Within r2SCAN+rVV10, an adatom of H on free-standing monolayer WS2 (2H) under 4% biaxial tension (remark: depends on the cell's size; the carrier is lower when delocalised; the same atoms are lower as another defect; such values missed their lab check) is found to have an E(0/1−) - E_VBM of 1.54 eV, an E_CBM - E(0/1−) of -0.52 eV and a position of the 0/-1 defect transition level relative to E_vac of -4.15 eV.
Within G0W0@r2SCAN + r2SCAN relaxation energies, a Re atom occupying an Al lattice site in 2H-aluminum nitride (remark: spin-orbit coupling matters here, and is left out; less sure for a partly filled d or f shell; a charge may not be stable; an unsure finite-size correction; the host's gap may be too narrow; not converged with the cell's size; not checked against measurements) is found to have an E(4+/3+) - E_VBM of 0.31 eV.
Within r2SCAN+rVV10, Se on Ge's site in free-standing monolayer GeSe (puckered) (remark: the same atoms are lower as another defect; such values missed their lab check) is found to have an E(1+/0) - E_VBM of -0.23 eV, an E_CBM - E(1+/0) of 1.84 eV, a position of the +1/0 defect transition level relative to E_vac of -5.22 eV, an E(0/1−) - E_VBM of 0.77 eV, an E_CBM - E(0/1−) of 0.84 eV and a position of the 0/-1 defect transition level relative to E_vac of -4.22 eV.
An As atom occupying an Al lattice site in monoclinic YAl₃N₄ in #8 (ordered compound, not a random alloy, Wyckoff site 2a, 4 × N at d_avg = 1.96 Å) was studied in G0W0@r2SCAN + r2SCAN relaxation energies (remark: the host's gap may be too narrow; not converged with the cell's size; not checked against measurements), where its E(2+/0) - E_VBM equals 1.88 eV and its E(0/2−) - E_VBM equals 2.99 eV.
A C atom occupying a B lattice site complexed with a B monovacancy in cubic boron nitride in #216 (ground-state structure at each charge state q) was studied in r²SCAN (remark: not checked against measurements), where its E(1−/2−) - E_VBM equals 2.45 eV, its pressure coefficient of the energy separation from the VBM up to the (-1/-2) level equals 7 meV/GPa and its pressure coefficient of the (-1/-2) transition level relative to the conduction band, as depth below the CBM equals -3 meV/GPa.
A Tc atom occupying a Ga lattice site in β-gallia in #12 (ground-state structure at each charge state q) was studied in r²SCAN (remark: not checked against measurements), where its E(1+/0) - E_VBM equals 2.88 eV, its pressure coefficient of the energy separation from the VBM up to the (+1/0) level equals 8 meV/GPa and its pressure coefficient of the (+1/0) transition level relative to the conduction band, as depth below the CBM equals 38 meV/GPa.
Within rev-vdW-DF2, Fe on S's site in free-standing monolayer 2H-MoS2 (remark: such values missed their lab check) is found to have an E(1+/0) - E_VBM of 0.65 eV, an E_CBM - E(1+/0) of 1.08 eV, a position of the +1/0 defect transition level relative to E_vac of -5.51 eV, an E(0/1−) - E_VBM of 1.64 eV, an E_CBM - E(0/1−) of 0.08 eV and a position of the 0/-1 defect transition level relative to E_vac of -4.52 eV.
A Mo atom occupying a Cd lattice site in wurtzite cadmium selenide was studied in HSE06 (remark: spin-orbit coupling matters here, and is left out; less sure for a partly filled d or f shell), where its E(2+/1+) - E_VBM equals 0.86 eV, its E_CBM - E(2+/1+) equals 0.72 eV, its E(1+/0) - E_VBM equals 1.45 eV and its E_CBM - E(1+/0) equals 0.14 eV.
an adatom of S on the S face on free-standing monolayer MoSSe (Janus 2H) was studied in HSE06 (remark: such values missed their lab check), where its E(1+/0) - E_VBM equals -0.22 eV, its E_CBM - E(1+/0) equals 2.33 eV and its position of the +1/0 defect transition level relative to E_vac equals -6.29 eV.
Within DD-RSH-CAM, a Se atom occupying an O lattice site in alpha-quartz silicon dioxide (remark: the carriers may be the host's own; a charge may not be stable; the host's gap may be too wide) is found to have an E(2+/1+) - E_VBM of 2.04 eV and an E_CBM - E(2+/1+) of 8.88 eV.
Interstitial H in diamond-cubic germanium (total spin moment of 0 μB in the +1 charge state and 1 μB in the 0 charge state) was studied in HISS (remark: one charge is never the lowest (negative U); this method missed its lab check), where its E(1+/0) - E_VBM equals 0.90 eV and its E_CBM - E(1+/0) equals 0.16 eV.
Fe interstitial impurity inside a free-standing trigonal-prismatic (2H) WSe₂ monolayer was studied in rev-vdW-DF2 (remark: the same atoms are lower as another defect; such values missed their lab check), where its E(2+/1+) - E_VBM equals -0.58 eV, its E_CBM - E(2+/1+) equals 2.18 eV, its position of the +2/+1 defect transition level relative to E_vac equals -5.89 eV, its E(1+/0) - E_VBM equals 0.45 eV, its E_CBM - E(1+/0) equals 1.15 eV and its position of the +1/0 defect transition level relative to E_vac equals -4.87 eV.